Relaxed structures from a DFT study of one Si atom on free-standing monolayer h-BN with a four-atom hole (one B and its three neighbours)

They can include metastable forms, forms that only their symmetry keeps from distorting, and reference structures, such as a clean host or a free molecule. Many lattices were held, and may come from another functional. Learned potentials proposed many of the starting structures, and made any amorphous part.

A sheet (35 B, 33 N and 1 Si atoms), relaxed in r2SCAN+rVV10:
69
Lattice="14.9898 0 0 -7.4949 12.9816 0 0 0 14" pbc="T T F"
N 4.988 1.427 6.016
N 7.494 1.44 5.989
N 9.999 1.427 6.019
B 6.24 2.164 6.022
B 8.747 2.163 6.023
N -1.248 12.245 6.012
N 1.246 12.245 6.017
B -2.5 12.969 6.025
B -0.001 12.973 5.998
B 2.498 12.969 6.03
B 3.717 2.1 6.135
B 11.27 2.1 6.135
N 6.245 3.613 6.08
N 8.742 3.613 6.08
B 7.494 4.348 6.105
N -2.486 10.074 6.139
N -0.001 10.071 6.121
N 2.483 10.074 6.143
B -3.719 10.801 6.142
B -1.243 10.801 6.085
B 1.24 10.801 6.088
B 3.717 10.801 6.148
N -3.744 12.235 6.079
N 3.741 12.235 6.084
N 2.462 1.318 6.246
N 12.525 1.318 6.246
N 3.74 3.565 6.224
N 11.247 3.565 6.221
B 4.99 4.322 6.17
B 9.997 4.322 6.167
N 5.008 5.785 6.22
N 7.494 5.807 6.168
N 9.979 5.785 6.215
B 6.255 6.546 6.208
B 8.732 6.547 6.206
N -3.762 7.944 6.245
N 6.27 8.024 6.241
N 8.718 8.024 6.238
B -2.496 8.632 6.217
B -0.001 8.625 6.217
B 2.493 8.632 6.222
B -5.008 8.704 6.238
B 5.006 8.704 6.242
B 7.494 8.833 6.247
N -5.003 10.154 6.225
N 5.001 10.154 6.229
B -5.056 12.815 6.213
B 5.054 12.814 6.215
N -2.509 5.746 6.326
N 2.507 5.746 6.332
B -1.25 6.451 6.343
B 1.248 6.451 6.346
B 3.753 6.493 6.267
B 11.235 6.493 6.262
N -1.249 7.899 6.261
N 1.247 7.899 6.264
N 3.76 7.944 6.251
N 7.494 10.395 6.267
B -6.146 11.065 6.259
B 6.143 11.065 6.261
B 2.501 4.293 6.371
B 12.486 4.293 6.368
N -0.001 5.713 6.417
N -1.274 3.549 6.578
N 1.272 3.549 6.579
B -0.001 4.263 6.558
B 1.335 2.085 6.74
B 13.652 2.085 6.74
Si -0.001 1.33 8.011

A sheet (35 B, 33 N and 1 Si atoms), relaxed in r2SCAN+rVV10:
69
Lattice="14.9898 0 0 -7.4949 12.9816 0 0 0 14" pbc="T T F"
N 12.734 1.302 6.127
N 2.268 1.309 6.155
N 4.925 1.429 6.153
N 7.494 1.443 6.156
N 10.065 1.424 6.163
B 1.016 2.135 6.15
B 3.612 2.087 6.157
B 8.775 2.15 6.155
B 11.352 2.1 6.155
B 6.212 2.152 6.154
N -1.206 3.599 6.228
N 1.218 3.58 6.187
N 3.7 3.552 6.163
N 6.233 3.598 6.154
N 8.76 3.596 6.152
N 11.294 3.552 6.166
B -2.456 4.301 6.191
B 2.472 4.3 6.18
B 4.97 4.304 6.161
B 7.495 4.327 6.153
B 10.02 4.307 6.158
B 0.002 4.353 6.206
N -2.495 5.758 6.182
N 0.001 5.786 6.199
N 2.495 5.756 6.186
N 4.997 5.768 6.167
N 7.495 5.784 6.156
N 9.992 5.769 6.161
B -3.746 6.493 6.169
B -1.253 6.494 6.191
B 1.252 6.493 6.192
B 3.746 6.491 6.18
B 6.252 6.525 6.162
B 8.737 6.525 6.158
N -3.763 7.945 6.169
N -1.258 7.937 6.184
N 1.248 7.933 6.19
N 3.757 7.942 6.186
N 6.268 8 6.164
N 8.719 8.001 6.159
B -5.013 8.694 6.162
B -2.507 8.656 6.174
B -0.005 8.656 6.185
B 2.497 8.65 6.19
B 5.007 8.69 6.18
B 7.493 8.809 6.161
N -5.016 10.142 6.161
N -2.503 10.099 6.167
N -0.008 10.101 6.181
N 2.484 10.087 6.194
N 5.003 10.135 6.185
N 7.495 10.362 6.157
B -3.745 10.816 6.161
B -1.256 10.824 6.169
B 1.244 10.818 6.185
B 3.726 10.802 6.202
B -6.161 11.049 6.158
B 6.154 11.033 6.151
N 3.774 12.226 6.223
N -3.797 12.253 6.156
N -1.268 12.267 6.16
N 1.26 12.263 6.175
B -5.155 12.792 6.155
B -2.542 12.975 6.155
B -0.002 12.979 6.162
B 2.541 12.957 6.185
B -0.939 2.142 6.254
B 5.169 12.724 6.253
Si 13.593 0.804 7.873
